Simulation summary

InF3(01-12), reaction InCl* + F* + SiCl4(g) → InCl2* + SiFCl3(g) at a top In atom (originally bonded to 6 F), 1.17 nm² cell; HSE06-D3(BJ)//r2SCAN+rVV10 (remark: not checked against measurements; a state may be metastable); reaction energy of the ligand's uptake: -0.52 eV
clean bixbyite In2O3(111), reaction InCl3(NMe3)* + NMe3(g) → InCl3(NMe3)2* at a top In atom (originally bonded to 5 O), 1.78 nm² cell; ωB97M-V//r2SCAN+rVV10 (remark: not checked against measurements; a state may be metastable); reaction energy of the ligand's uptake: -0.16 eV
MgF2(110), reaction Mg* + CO(g) → Mg(CO)* at a top Mg atom (originally bonded to 5 F), 1.58 nm² cell; ωB97M-V//r2SCAN+rVV10 (remark: not checked against measurements); reaction energy of the ligand's uptake: -0.51 eV
MgCl2(10-14), reaction Mg* + N2H4(g) → Mg(N2H4)* at a top Mg atom (originally bonded to 5 Cl), 1.56 nm² cell; rev-vdW-DF2//r2SCAN+rVV10 (remark: not checked against measurements); reaction energy of the ligand's uptake: -1.08 eV